Compound  Symmetry  Case  Functional  Result
LiPd4GeSi  P4/mmm  -  r2SCAN+rVV10  density 8.86 g cm⁻³; energy above the lowest-energy combination of other phases 50 meV per atom; cohesive energy per atom 4.62 eV per atom; Fermi-level density of states 0.32 per eV per atom
Y3ThN3F2  R3m  -  r2SCAN  density 7.20 g cm⁻³; cohesive energy per atom 6.39 eV per atom; Fermi-level density of states 0.23 per eV per atom
ThI2Br2  C2/m  -  r2SCAN+D4  density 5.27 g cm⁻³; energy above the lowest-energy combination of other phases 32 meV per atom
CsNi27Ge9Te18  P-6m2  -  r2SCAN+rVV10  density 6.06 g cm⁻³; energy above the lowest-energy combination of other phases 52 meV per atom; cohesive energy per atom 4.15 eV per atom; Fermi-level density of states 0.50 per eV per atom
KNaAl2Te2Se2  C2/c  -  r2SCAN+rVV10  density 3.61 g cm⁻³; energy above the lowest-energy combination of other phases 20 meV per atom; cohesive energy per atom 3.56 eV per atom
Na3Cu26  P21/m  -  r2SCAN+rVV10  density 7.24 g cm⁻³; energy above the lowest-energy combination of other phases 34 meV per atom; cohesive energy per atom 3.79 eV per atom; Fermi-level density of states 0.29 per eV per atom
Na3Ba4AgTe4F4  P-42m  -  r2SCAN+rVV10  density 5.18 g cm⁻³; energy above the lowest-energy combination of other phases 14 meV per atom; cohesive energy per atom 4.26 eV per atom
PrHg3Te  Cmcm  -  r2SCAN  density 10.27 g cm⁻³; energy above the lowest-energy combination of other phases 20 meV per atom; Fermi-level density of states 0.33 per eV per atom
NaSc2Al7C7  P-6m2  -  r2SCAN  density 3.12 g cm⁻³; energy above the lowest-energy combination of other phases 39 meV per atom; cohesive energy per atom 5.54 eV per atom
SrIrO3  Pnma  no spin  r2SCAN  density 8.01 g cm⁻³; cohesive energy per atom 5.28 eV per atom; Fermi-level density of states 0.465 per eV per atom
NbW2Se2S3Cl  R3m  -  r2SCAN+rVV10  density 7.16 g cm⁻³; energy above the lowest-energy combination of other phases 26 meV per atom; cohesive energy per atom 5.38 eV per atom
Sr6ThO8  Fm-3m  -  r2SCAN  density 5.30 g cm⁻³; energy above the lowest-energy combination of other phases 71 meV per atom; cohesive energy per atom 5.78 eV per atom